First-principles data

SnGe3TeSe3 in No. 6 was studied in rVV10, where its computed band gap equals 0.57 eV.

Within r2SCAN meta-GGA, VTiW2O8 in No. 71 (biaxially strained by +1.2% in the (001) plane) (remark: not the ground state) is found to have a computed band gap of 0.00 eV.

Within HSE06+D3(BJ), Hg4CdTe5 in No. 119 (biaxially strained by +1.5% in the (100) plane) (remark: doubtful: the step to a band edge, which was taken from another method's bands, may not hold here) is found to have a computed band gap of 0.00 eV. Measurements on unstrained Hg0.8Cd0.2Te (alloy, F-43m) find a band gap of 0.16 eV (298 K, optical absorption).

Within DFT (PBEsol), GaAgSeTe in No. 156 (under uniaxial strain of -2.4% in the [0001] direction) is found to have a computed band gap of 0.00 eV.

Within DFT (PBE), Sn3Ti3S2O2 in No. 5 is found to have a computed band gap of 0.00 eV.

Within DFT (PBEsol), Ni6PtPd in No. 123 (applied [001]–[110] shear of +3.38%) is found to have a computed band gap of 0.00 eV.

Within DFT (PBE), GaLiGe in No. 186 (biaxially strained by +2% in the (0001) plane) is found to have a computed band gap of 0.00 eV.

ZrHfY4O10 in No. 38 (biaxially strained by +2.25% in the (100) plane) was studied in HSE06@PBE, where its computed band gap equals 5.70 eV.

Within LAK, Sn2InAu in No. 164 is found to have a computed band gap of 0.00 eV.

Within vdW-DF-cx, CuSnO2 in No. 99 (remark: doubtful: it relaxed to a cell whose proportions differ from the given one's by over 8%) is found to have a computed band gap of 0.00 eV.

ZnHgSTe in No. 156 (biaxially strained by +0.75% in the (0001) plane) was studied in HSE06 hybrid DFT, where its computed band gap equals 0.59 eV.

InSc2YN4 in No. 139 was studied in HSEsol, where its computed band gap equals 1.57 eV.